Simulation summary

Ce3Ga (space group Pm-3m) by r2SCAN → net moment 0.99 μB/atom
NaUF5 (space group P21/c) by r²SCAN+U → net moment 0.29 μB/atom